| compound | system | functional | remark | shortest interfacial C-Ta bond, adsorbate C to substrate Ta [Å] |
|---|---|---|---|---|
| adsorbed CF2 on clean TaC(100) | coverage 0.78 per nm², intact | vdW-DF2 | at best metastable, as a reacted form is lower in r2SCAN+rVV10 | 2.16 |
| CF/c-TaN(100), clean surface, distorted | coverage 0.65 per nm², intact | vdW-DF2 | distant slab atoms move, so it may depend on the cell's size; the thin slab distorts; the surface is metastable, as it has a lower form; at best metastable, as a reacted form is lower in r2SCAN+rVV10 | 2.21 |